Calculated properties

When CH3CH(CH3)OH on Co(0001) is calculated with rev-vdW-DF2, the shortest O-Co distance (adsorbate O, surface Co) is 2.15 Å, the longest C–C bond in the adsorbed species is 1.52 Å and the C–O bond distance in the adsorbate is 1.47 Å.